DFT results

With HISS, we obtain for near-interface N_O plus F in an a-Al<sub>2</sub>O<sub>3</sub>/a-InGaZnO<sub>4</sub> stack (6.5 Å from interface 1 on the amorphous InGaZnO<sub>4</sub> side) (remark: one site in one model; a metastable level in HSE06; the glass itself may hold the carrier; includes a wider rearrangement of the stack; its depth differs with its charge; the same calculation in HSE06 missed its lab check) a (+3/+2) charge transition level above the VBM of amorphous InGaZnO<sub>4</sub> of 3.35 eV. Calculations on a V_O–N complex (2 N in place of 2 O next to the vacancy) near the a-SiO<sub>2</sub>/a-InGaZnO<sub>4</sub> interface in model 2 (2.3 Å from interface 1 on the amorphous InGaZnO<sub>4</sub> side) with DFT-HSE06 (remark: one site in one model; a metastable level; the defect moves or rebonds away from this site; includes a wider rearrangement of the stack; this method missed its lab check) yield a (+1/0) charge transition level above the VBM of amorphous InGaZnO<sub>4</sub> of 1.16 eV. Calculations on near-interfacial O_i defect in an a-HfO<sub>2</sub>/a-InGaZnO<sub>4</sub> stack (1.8 Å into the amorphous HfO2 from interface 1, bonded to 3 Hf at charge +2, bonded to 1 Ga + 2 Hf + 1 In at charge -2) with TASK (remark: one site in one model; a metastable level in HSE06; the defect moves or rebonds away from this site; the same calculation in HSE06 missed its lab check) yield a (0/-1) charge transition level above the VBM of amorphous InGaZnO<sub>4</sub> of 1.98 eV.